DFT results

Crystal & Symmetry & Functional & Remark & Result \\
\hline
rhombohedral Al$_{2}$O$_{3}$ (0001) on a rhombohedral Bi$_{2}$Se$_{3}$ (0001) substrate & - & r2SCAN+rVV10 & - & interfacial work of separation 0.397 J m⁻²; shortest nearest-neighbour distance across the interface 2.73 Å; interface dipole 0.396 eV \\
In$_{2}$O$_{9}$Sc$_{4}$ & #165 & r2SCAN & - & bulk elastic modulus 185 GPa \\
cubic TaN (100) on a wurtz-stannite Cu$_{2}$ZnSiS$_{4}$ (110) substrate & - & r2SCAN+rVV10 with HSE06 band edges & this method failed a lab check: a barrier's change between two metals on one substrate & Schottky barrier to the conduction band 0.996 eV; Schottky barrier to the valence band 1.70 eV \\
amorphous Si1O0.8N0.8 on 4H-SiC & - & r2SCAN with hybrid band edges & a learned potential made the glass; this method failed a lab check: barrier for electrons & CBO (Si$_{1}$O$_{0.8}$N$_{0.8}$ relative to 4H-SiC) 2.36 eV \\
HfMn$_{6}$Sn$_{6}$ & #191 & r2SCAN & - & ΔE$_{f}$ -0.09 eV per atom \\
cubic NaBr (110) on a cubic BaSnO$_{3}$ (110) substrate, lattice match 3 & - & r2SCAN+rVV10 & - & interfacial work of separation 1.01 J m⁻²; shortest nearest-neighbour distance across the interface 2.13 Å; interface dipole -1.25 eV \\
SiO$_{2}$ (101) [P4$_{1}$2$_{1}$2]/monoclinic BiO$_{2}$ (100) & - & r2SCAN+rVV10 with HSE06 band edges & - & VBO (SiO$_{2}$ relative to BiO$_{2}$) -1.98 eV; CBO (SiO$_{2}$ relative to BiO$_{2}$) 3.26 eV \\
CrHf electrode on HfO$_{2}$ & - & r2SCAN with HSE06 band edges & a learned potential made the glass; doubtful & Schottky barrier to the valence band 4.37 eV \\